{"formula": "ilmenite TiFeO3", "sg": "R-3", "case": "+3% biaxial strain in the (0001) plane", "xc": "DFT-PBE", "magnetization M [μB/atom]": 0.80}
{"formula": "CoCl2", "sg": "C2/m", "xc": "vdW-DF-cx", "magnetization M [μB/atom]": 0.00}
{"formula": "VWS2Te2", "sg": "P3m1", "xc": "DFT (LDA)", "magnetization M [μB/atom]": 0.10}
{"formula": "Fe4MnTa", "sg": "P-6m2", "xc": "DFT-r2SCAN", "magnetization M [μB/atom]": 1.92}